| Compound | System | Theory | Remark | Ligand uptake energy (negative = exothermic) [eV] |
|---|---|---|---|---|
| LaF₃(0001) | reaction LaCl* + F* + HCl(g) → LaCl2* + HF(g) at a top La atom (originally bonded to 9 F), surface unit cell of 1.33 nm² | HSE06-D3(BJ)//r2SCAN+rVV10 | not checked against measurements | -0.28 |
| HfF₄(100) | reaction Hf(CH3COO)2* + F* + CH3COOH(g) → Hf(CH3COO)3* + HF(g) at a top Hf atom (originally bonded to 6 F), surface unit cell of 1.52 nm² | rev-vdW-DF2//r2SCAN+rVV10 | not checked against measurements | -0.28 |